Task: estimate the r2SCAN result for the strontium gold germanide Sr₂Au₂Ge₃ [Cmcm].
Answer: interband contribution to ε2 at 3 eV 14 and interband contribution to ε2 at 5 eV 6.1

Task: estimate the r2SCAN result for Y₈Ge₃PS₄ [R3̄m].
Answer: G-modulus 54.8 GPa, E 134 GPa, Poisson's coefficient ν 0.22, density 4.86 g/cm3, bulk modulus (K) 79.3 GPa and universal anisotropic index 0.36

Task: estimate the r2SCAN+rVV10 result for C24H28O11S2 [C2].
Answer: C 2p PDOS per atom integrated over occupied states 2.8, occupied C 2p band center relative to the valence band maximum -4.33 eV, H 1s PDOS per atom integrated over occupied states 0.7, occupied H 1s band center relative to the valence band maximum -4.71 eV, O 2p PDOS per atom integrated over occupied states 4.6 and occupied O 2p band center relative to the valence band maximum -3.35 eV

Q: What does r2SCAN give for YFe3Si2 [P63/mmc]?
A: The formation energy per atom is -0.49 eV/atom.